{"formula": "GaN", "case": "F_N-V_Ga, charge +2, spin 3/2, about Cs symmetry, nucleus: Ga with 4 N at 1.93 to 1.95 Å, 1.94 Å from the atom with the most spin, mean of 2 alike", "xc": "DD-PBE0 on HSE06 geometries", "remark": "a state with opposed spins is lower; the ground state is unsure", "⁶⁹Ga quadrupolar coupling constant CQ [MHz]": 12.4, "net spin within the atom's Voronoi cell [electrons]": -0.004}
{"formula": "beta-Ga2O3", "sg": "C2/m", "case": "vacancy of Ga, charge +2, spin 3/2, on the Ga site with 4 O at a mean 1.84 Å, about C1 symmetry, nucleus: Ga with 6 O at 1.92 to 2.09 Å, 2.0 Å from the atom with the most spin", "xc": "PBEsol on HSE06 geometries", "remark": "a lower, rearranged state exists; the state is in doubt; the ground state is unsure", "⁶⁹Ga quadrupolar coupling constant CQ [MHz]": 10.7, "net spin within the atom's Voronoi cell [electrons]": -0.007}
{"formula": "InGaZnO₄", "sg": "P2/m, no. 10", "case": "Ir_Ga, Ga and Zn ordered in rows, charge +3, spin 1/2, about Cs symmetry, nucleus: Ga with 4 O at 1.85 to 1.94 Å, 3.24 Å from the atom with the most spin", "xc": "DFT-HSE06", "⁶⁹Ga quadrupolar coupling constant CQ [MHz]": 16.7, "η_EFG": 0.53, "net spin within the atom's Voronoi cell [electrons]": 0.000}